monoclinic HfZrO4(001) on top of W(100) (Im-3m) was studied in r²SCAN+rVV10 (remark: this method missed its lab check), where its film's out-of-plane static permittivity equals 19.8.